Computed values

BeSnF4 (P21/m) by hybrid DFT (HSE06) → calculated layer band gap 5.84 eV
α-Al2O3 (R-3c), C on Al's site next to La on Al's site by hybrid DFT (HSE06) → net spin moment (charge +2) 1 μB, net spin moment (charge +1) 0 μB, net spin moment (charge 0) 1 μB, net spin moment (charge -1) 0 μB, net spin moment (charge -2) 1 μB
Ag₂BeSnSe₄ (I-42m), Be-on-Sn antisite defect by hybrid DFT (HSE06) (remark: further charges may be stable) → transition level above valence band (-1/-2) 0.69 eV, transition level below conduction band (-1/-2) 0.03 eV
Ba₃Sr₃Sb₂N₂ (P6₃/mmc), substitutional Pr impurity at the Sr site by r2SCAN+rVV10 with HSE06 band edges (remark: 4f levels left out) → transition level above valence band (+1/0) 1.22 eV, transition level below conduction band (+1/0) 0.12 eV